First-principles data

Task: estimate the DD-PBE0 on HSE06 geometries result for N on O's site next to interstitial H in hexagonal La2O3 (P-3m1) (charge +1, spin 1/2, on the O site with 6 La at a mean 2.73 Å, about C1 symmetry, nucleus: La with 6 O at 2.31 to 2.79 Å and 1 N at 2.80 Å, 2.8 Å from the atom with the most spin) (remark: this charge is never the stable one).
Answer: net spin on the atom (in its Voronoi cell) 0.007 electrons

Q: What does HSE06 on r²SCAN geometries give for a Ga atom (bonded to 6 O; to 5 O without the defect; 3.60 Å from the defect) at an O vacancy (charge +2; the missing O was bonded to 3 Ga; nearest metals Ga at 1.9 Å, Ga at 1.9 Å, Ga at 2.0 Å, Ga at 3.1 Å and Ga at 3.2 Å) in a-Ga₂O₃ (remark: such values missed their lab check; a learned potential made the glass; the sign means little, as η is near 1)?
A: The quadrupole coupling C_Q of ⁷¹Ga is -19.8 MHz.